| Compound | Symmetry | System | Method | Highest power factor over relaxation time (900 K) [×10¹⁰ W/(m K² s)] |
|---|---|---|---|---|
| MgTe2O5 | Pbcn | electrons | HSE06 with spin–orbit coupling | 25 |